orthorhombic BeSiN2 in Pna21 (carriers: holes) was studied in DFT-HSE06, where its minimum same-k energy spacing between the topmost valence band and the next near the valence band maximum in HSE06 equals 0.01 eV.